{"formula": "cubic Cr3Co", "sg": "Pm-3n, No. 223", "case": "in the unit cell of Cr3Pd", "xc": "r2SCAN meta-GGA", "net spin moment [μ_B/atom]": 0.71}
{"formula": "hexagonal KScS2", "sg": "P63/mmc, No. 194", "xc": "revM06", "theoretical smallest direct gap [eV]": 5.315}
{"formula": "tetragonal PtNi3", "sg": "I4/mmm, No. 139", "case": "nonmagnetic calculation", "xc": "PBEsol+SOC", "remark": "doubtful: it includes the strain energy of another functional's geometry", "E − E(FM start) [meV per Ni atom]": 24.58}
{"formula": "monoclinic Al2Se3S2", "sg": "Cm, No. 8", "case": "uniaxial [010] strain of +2%, laterally clamped", "xc": "optB88-vdW", "me* [m0]": 0.63}
{"formula": "MoFe2B4", "sg": "Immm", "xc": "r2SCAN meta-GGA", "first-shell Mo bond distance (max.) [Å]": 2.444}
{"formula": "monoclinic Sn6H18F2N2Pd", "sg": "C2/m, No. 12", "xc": "r2SCAN+rVV10", "remark": "doubtful", "harmonic mean of the directional hole effective masses [m0]": 6.995}
{"formula": "monoclinic HfSnSe2Te2", "sg": "Pm, No. 6", "case": "-2% equibiaxial strain in (001)", "xc": "rev-vdW-DF2", "volume per atom [Å^3/atom]": 28.6}
{"formula": "monoclinic Li2CdSiS3Te", "sg": "Cm, No. 8", "xc": "r2SCAN meta-GGA", "me* [m0]": 0.26}
{"formula": "TaTi4S7Se3", "sg": "P3m1", "xc": "r2SCAN+D3(BJ)", "DOS within ~0.4 eV of EF [states/eV per atom]": 0.320}
{"formula": "cubic Ag7Cu", "sg": "Fm-3m, No. 225", "xc": "EAM (force field)", "longitudinal acoustic velocity (polycrystalline average) [km s⁻¹]": 3.934, "polycrystalline transverse sound velocity [km s⁻¹]": 1.846, "Debye temperature from elastic constants [K]": 242.7}
{"formula": "Pb2B2SiO7", "sg": "P-421m", "xc": "DD-r2SCANH", "theoretical energy band gap [eV]": 4.85}
{"formula": "Mn4AlC2As", "sg": "P-6m2", "case": "spins ferromagnetic", "xc": "rVV10", "remark": "doubtful: it includes the strain energy of another functional's geometry", "E_form [eV atom⁻¹]": -0.07}
{"formula": "trigonal Zr2TiS6", "sg": "P-31c, No. 163", "xc": "GLLB-SC", "harmonic mean of the directional hole effective masses [m0]": 0.782}
{"formula": "trigonal Ti3Mo3CN5", "sg": "P3m1, No. 156", "xc": "GGA-PBEsol", "E_form [eV atom⁻¹]": -1.04}
{"formula": "rhombohedral PbHfS3", "sg": "R3c, No. 161", "case": "-0.8% equibiaxial strain in (0001)", "xc": "GLLB-SC", "harmonic mean of the directional hole effective masses [m0]": 0.743}
{"formula": "orthorhombic Ta2CuCo3Ni2", "sg": "Cmmm, No. 65", "xc": "MACE-MPA-0 (machine-learned potential)", "volume per atom [Å^3/atom]": 12.4}
{"formula": "monoclinic SnH7N3O3", "sg": "P21/c, No. 14", "xc": "r2SCAN meta-GGA", "harmonic mean of the directional hole effective masses [m0]": 2.982}
{"formula": "trigonal ordered Ga0.5Al0.5As0.5Sb0.5", "sg": "P3m1, No. 156", "case": "in the unit cell of GaAlPSb", "xc": "r2SCAN meta-GGA", "mean distance to the closest neighbouring atom [Å]": 2.479, "average distance from the As site to its 4 nearest neighbors [Å]": 2.472}
{"formula": "orthorhombic Pd5Zn3", "sg": "Cmmm, No. 65", "case": "+3% equibiaxial strain in (010)", "xc": "GGA-PBEsol", "volume per atom [Å^3/atom]": 14.3}
{"formula": "Sr2FeNbO6", "sg": "C2/m", "xc": "DFT-LDA", "remark": "not the ground state", "net spin moment [μ_B/atom]": 0.14}
{"formula": "B2 MoW", "sg": "Pm-3m", "xc": "HSE12s", "theoretical energy band gap [eV]": 0.00}
{"formula": "tetragonal RhCo4Ga5", "sg": "P4/mmm, No. 123", "case": "under uniaxial strain of +1% in the [001] direction", "xc": "HSE06 hybrid DFT", "DOS within ~0.2 eV of EF [states/eV per atom]": 0.314, "near-EF spin polarization [%]": -20.55, "largest on-site spin moment [μB]": 1.216}
{"formula": "monoclinic In3BN2As2", "sg": "Cm, No. 8", "xc": "SevenNet-l3i5 (machine-learned potential)", "E_form [eV atom⁻¹]": 0.00}
{"formula": "trigonal PbMn2F6", "sg": "P-31m, No. 162", "case": "in the unit cell of PbCo2F6", "xc": "WC", "me* [m0]": 0.62}